Computed values

Q: What does r2SCAN give for Ba2AuInO4 (space group P4/mmm, #123)?
A: The energy separation between the two highest valence bands is 0.04 eV.

Q: What does r2SCAN give for BaSrW2O8 (space group I-4m2, #119)?
A: The energy separation between the two highest valence bands is 0.00 eV.

Q: What does r2SCAN give for Ba3Pb2(BO3)3Cl (space group C2221, #20)?
A: The energy separation between the two highest valence bands is 0.27 eV.

Task: estimate the r2SCAN result for ZnTe6O13 (space group R-3, #148).
Answer: energy separation between the two highest valence bands 0.00 eV

Task: estimate the r2SCAN result for TmMo2SbO9 (space group C2/c, #15).
Answer: energy separation between the two highest valence bands 0.00 eV

Task: estimate the r2SCAN+rVV10 result for MgF2·2H2O (space group C2/m, #12).
Answer: energy separation between the two highest valence bands 0.24 eV

Task: estimate the r2SCAN result for KBeScS3 (space group Cmcm, #63).
Answer: energy separation between the two highest valence bands 0.09 eV

Q: What does r2SCAN give for PaNS (space group P4/nmm, #129)?
A: The energy separation between the two highest valence bands is 0.00 eV.

Q: What does r2SCAN+rVV10 give for Na3MgIn3Br8 (space group R-3m, #166)?
A: The energy separation between the two highest valence bands is 0.27 eV.

Q: What does r2SCAN give for Rb3Sm(BO3)2 (space group P-3m1)?
A: The energy separation between the two highest valence bands is 0.18 eV.

Task: estimate the r2SCAN+rVV10 result for ZnIn2Se4 (space group Fd-3m).
Answer: energy separation between the two highest valence bands 0.00 eV

Q: What does r2SCAN+rVV10 give for Rb3Mg2HgCl9 (space group P-3m1, #164)?
A: The energy separation between the two highest valence bands is 0.00 eV.

Task: estimate the r2SCAN+rVV10 result for SrSiS3 (space group P21/c, #14).
Answer: energy separation between the two highest valence bands 0.00 eV

Q: What does r2SCAN give for CuAlGeSe4 (space group I-4, #82)?
A: The energy separation between the two highest valence bands is 0.00 eV.

Q: What does r2SCAN+rVV10 give for C10H12N2O4Zn (space group P2/c, #13)?
A: The energy separation between the two highest valence bands is 0.00 eV.

Task: estimate the r2SCAN result for Ag2Al2GeO6 (space group C2/m).
Answer: energy separation between the two highest valence bands 1.24 eV

Q: What does r2SCAN give for Li2HfSe2S (space group Immm)?
A: The energy separation between the two highest valence bands is 0.09 eV.

Q: What does r2SCAN give for Sc2Se3 (space group P-31c)?
A: The energy separation between the two highest valence bands is 0.00 eV.

Task: estimate the r2SCAN result for ZrF4 (space group P-1).
Answer: energy separation between the two highest valence bands 0.15 eV

Q: What does r2SCAN+rVV10 give for SrPb2P2 (space group R-3m)?
A: The energy separation between the two highest valence bands is 1.21 eV.

Task: estimate the r2SCAN result for Ag4InF7 (space group P-1, #2).
Answer: energy separation between the two highest valence bands 0.06 eV

Q: What does r2SCAN give for NaSeO2Br (space group P21/m, #11)?
A: The energy separation between the two highest valence bands is 0.09 eV.

Task: estimate the r2SCAN+rVV10 result for Ba2Ca2Sb2Se (space group I4/mmm, #139).
Answer: energy separation between the two highest valence bands 0.00 eV

Task: estimate the r2SCAN result for NbSbO4 (space group Cm).
Answer: energy separation between the two highest valence bands 0.74 eV